Ba3W2O9 (space group R-3c), (10-11) surface, ending in O (out of BaO2) over BaO (out of BaO2) and O, from the bulk band edges; r²SCAN; ionisation energy 6.49 eV
Cu2HgGeSe2S2 (space group C2), N on S's site, in the growth that favours it most; r2SCAN with HSE06 band edges; defect formation energy at the valence band maximum (q = 0) 3.03 eV; defect formation energy at the valence band maximum (q = -1) 3.05 eV
LaPt3Ga4 (space group P4/mmm), (100) surface, ending in LaPtGa2 over Pt2Ga2 and, on the other side, ending in Pt2Ga2 over LaPtGa2; r²SCAN; mean surface excess energy per unit area 1.19 J/m2; directionally averaged mean tensile surface stress f 0.8 N/m
rutile TiO2 (space group P42/mnm), F on O's site next to a vacancy of Ti; r²SCAN (remark: sensitive to the host's soft mode; F_O–v_Ti can rearrange into a lower defect); relative energy of the most stable configuration found at 3.49 Å separation (q = -3, closest pair set to zero) 0.57 eV; relative energy of the most stable configuration found at 3.56 Å separation (q = -3, closest pair set to zero) 0.49 eV; relative energy of the most stable configuration found at 4.08 Å separation (q = -3, closest pair set to zero) 0.47 eV; relative energy of the most stable configuration found at 4.52 Å separation (q = -3, closest pair set to zero) 0.47 eV; relative energy of the most stable configuration found at 4.57 Å separation (q = -3, closest pair set to zero) 0.48 eV
Cd4Te3S (space group Pmn21), tellurium-on-cadmium antisite defect (TeCd), 2a (0, 0.83, 0.46); r2SCAN+rVV10 with HSE06 band edges; zero-phonon line for electron capture in charge state +1 1.04 eV; Franck-Condon shift d_FC for capture of an electron by a center of charge +1 0.38 eV; mean energy of the phonons coupled to electron capture by a center of charge +1 15 meV; HR factor S, lower limit (e⁻ capture, charge state +1) 26.2; classical barrier for electron capture by multiphonon emission at a center of charge +1 0.28 eV; peak photon energy emitted if electron capture by the +1 charge state is radiative 0.66 eV
SrLaAgSe2S (space group Cmcm), zirconium-for-lanthanum substitution (ZrLa); HSE (remark: further charges may be stable); charge-state transition level (0/+1) referenced to the VBM 1.91 eV; charge-state transition level (0/+1) under the CBM 0.40 eV
Al2SbAs (space group P-4m2), native arsenic interstitial (As_{i}); HSE; zero-phonon line for electron capture in charge state 0 0.55 eV; Franck-Condon shift d_FC for capture of an electron by a center of charge 0 0.29 eV; mean energy of the phonons coupled to electron capture by a center of charge 0 23 meV; HR factor S, lower limit (e⁻ capture, charge state 0) 12.8; classical barrier for electron capture by multiphonon emission at a center of charge 0 0.06 eV
cesium fluoborate (CsBF4) (space group Pnma), interstitial hydrogen atom (H_{i}); HSE; charge-state transition level (-1/+1) referenced to the VBM 6.42 eV; charge-state transition level (-1/+1) under the CBM 3.62 eV
CuCr2O4 (space group I41/amd); r²SCAN; magnetic moment per atom 0.00 μB/atom [lab value: saturation moment per atom 0.071 μB (tetragonally distorted normal spinel)]
Sr3Ta6Si4O26 (space group P-62m), nitrogen-for-oxygen substitution (NO), Wyckoff site 3g, x = 0.71, y = 0, z = 0.5; DD-RSH-CAM (remark: further charges may be stable); charge-state transition level (+2/+3) referenced to the VBM 2.47 eV; charge-state transition level (+2/+3) under the CBM 3.90 eV; charge-state transition level (+1/+2) referenced to the VBM 2.73 eV; charge-state transition level (+1/+2) under the CBM 3.63 eV; charge-state transition level (-1/+1) referenced to the VBM 3.32 eV; charge-state transition level (-1/+1) under the CBM 3.04 eV
MgV6O15 (space group Cm), (100) surface, ending in O over O and O; r²SCAN; workfunction 6.40 eV
diyttrium trisulfide (Y2S3) (space group Pnma), sulfur vacancy (VS), Wyckoff 4c, x = 0.27, y = 0.25, z = 0.19; HSE (remark: further charges may be stable); charge-state transition level (+1/+2) referenced to the VBM 1.37 eV; charge-state transition level (+1/+2) under the CBM 0.09 eV; charge-state transition level (0/+1) referenced to the VBM 1.43 eV; charge-state transition level (0/+1) under the CBM 0.02 eV
Ca4PNSe (space group Cmcm); r²SCAN; nearest-neighbour Ca–N distance 2.31 Å; nearest-neighbour Ca–P distance 2.89 Å; nearest-neighbour Ca–Se distance 2.95 Å
Co2Pt(001) slab (space group C2/m), top layer half a layer of Co, then Pt; r²SCAN; magnetic moment within the atomic spheres of the uppermost Co atoms 2.19 μB; magnetic moment within the atomic spheres of the uppermost Pt atoms 0.39 μB
carbon (C) (space group Fd-3m), complex formed by a substitutional sulfur atom and a substitutional oxygen atom (SC–OC); r²SCAN (remark: O_C–S_C(0) has rearranged away from the named sites; O_C–S_C(-1) has rearranged away from the named sites); charge-state transition level (-1/0) referenced to the VBM 3.40 eV
Ba2Sn3O8 (space group C2/m), potassium-for-barium substitution (KBa); r2SCAN with HSE06 band edges; zero-phonon line for electron capture in charge state 0 2.70 eV; Franck-Condon shift d_FC for capture of an electron by a center of charge 0 1.22 eV; mean energy of the phonons coupled to electron capture by a center of charge 0 51 meV; HR factor S, lower limit (e⁻ capture, charge state 0) 24.0; classical barrier for electron capture by multiphonon emission at a center of charge 0 0.45 eV; peak photon energy emitted if electron capture by the 0 charge state is radiative 1.49 eV